- InAlN2 [P3m1]: GW (G0W0 from PBE) calculated band gap E_g 1.8 eV; vs experimental value: Al0.5In0.5N (alloy, wurtzite, P63mc): optical gap 2.56 eV (film, sputtered on sapphire, degenerate n-type 10^20-10^21 cm-3, Burstein-Moss shifted)
- TiNbSi4 [Pmma], (001) plane strained biaxially by -4.5%: LDA calculated band gap E_g 0.0 eV
- InAlO3 [R3m], on the lattice of GaAlO3: PBEsol calculated band gap E_g 3.1 eV
- B1 ZnO, (001) plane strained biaxially by +1%: r²SCAN+D3(BJ)-ATM calculated band gap E_g 1.5 eV; vs experimental value: unstrained ZnO (phase not stated): band gap 3.2 eV (probably optical gap)